Calculated properties

With GAM, we obtain for Rb$_{3}$Sc$_{2}$AlSb$_{3}$H$_{3}$ in R3 an alloy formation enthalpy from the P3m1 parent compounds RbScSbH and RbAlSbH of 17.14 meV atom⁻¹.